At the r²SCAN level, inverse Heusler Mn₂RuSn in F4̄3m (-1% equibiaxial strain in (111)) shows a N(E) within ~0.2 eV of EF of 0.309 states/eV per atom, an average vF of 4.999 10⁵ m/s, a spin polarization near the Fermi level of 70.97 %, a maximum site-projected spin moment of 3.985 μB, a strain energy per atom of 3.197 meV atom⁻¹ and an average in-plane stress (tensile positive) of -3.340 GPa.
At the TM level, Y₂Ga₂Se in R3̄m shows a formation enthalpy of -1.3 eV per atom.
At the GGA-PBEsol level, Fe₂Co in Fd3̄m (remark: doubtful) shows a N(E) within ~0.2 eV of EF of 1.294 states/eV per atom and a spin polarization near the Fermi level of -29.28 %.
At the r2SCAN+D3(BJ) level, LaSb₂O₄Br in P4/mmm shows a lowest Γ-point phonon frequency excluding acoustic modes (imaginary reported as negative) of 41.18 cm^-1, a relative permittivity εr (electronic contribution, averaged over directions) of 6.242 and a polarization-averaged long-wavelength refractive index of 2.498.
According to HSE, AgZn₂AlSeS₃ in Cm has a calculated E_gap of 2.9 eV.
At the r²SCAN level, Ni₄AuAl₃ in P4/mmm shows a calculated density of 8.675 g cm⁻³, a ⟨dNN⟩ of 2.474 Å, an a of 2.883 Å, a unit-cell parameter c of 11.81 Å and a mean distance d_avg of the 8 nearest atoms from the Au site of 2.683 Å.
According to SevenNet-l3i5+D3(BJ) (machine-learned potential), BiSbOS₂ in P4/nmm (-1.5% equibiaxial strain in (001)) (remark: without LO-TO splitting) has a maximum zone-center phonon frequency (no LO-TO splitting) of 510 cm^-1.
At the PET-OMAD-S+D3(BJ) (machine-learned potential) level, Ag2Ga2Te3S in C2 shows a transverse wave speed cT in a polycrystalline solid of 1.586 km/s and a Debye temperature from elastic constants of 178.6 K.
At the PET-OMAD-S (machine-learned potential) level, Sc₂SbAs in R3̄m shows a single-crystal elastic constant C44 of 63.75 GPa, a Poisson's ratio (Voigt–Reuss–Hill average) of 0.276, a longitudinal wave speed cL in a polycrystal of 4.930 km/s, a transverse wave speed cT in a polycrystalline solid of 2.744 km/s and a Debye temperature from elastic constants of 324.7 K.
According to HSE, ZnTe in F-43m (-1.5% biaxial strain in the (001) plane) has a calculated E_gap of 2.3 eV. Measurements on unstrained ZnTe (zincblende, F-43m) find a band gap of 2.3 eV.
At the MACE-MPA-0 (machine-learned potential) level, GeSn₈C in R3m shows a formation enthalpy of 0.3 eV per atom.
According to GGA-PBEsol, Ti₃InSi₂ in P4/mmm (remark: without LO-TO splitting) has a maximum zone-center phonon frequency (no LO-TO splitting) of 363 cm^-1.
At the DD-PBE0 level, Mg₂SeTe in P4/mmm (+1.12% shear, axes [100] and [001]) shows a calculated E_gap of 1.4 eV.
At the LDA level, VWAl in I4mm shows a calculated E_gap of 0.0 eV.
At the r²SCAN level, Ta₄Nb₄NiPd₃ in I4mm (remark: doubtful: the k-mesh, or the interpolation on it, may be too coarse) shows a frequency of the highest optical mode at Γ in the computed cell of 254.1 cm^-1.
According to GGA-PBEsol, AlB2-type ScB2 in P6/mmm has a lowest Γ-point phonon frequency excluding acoustic modes (imaginary reported as negative) of 427.6 cm^-1.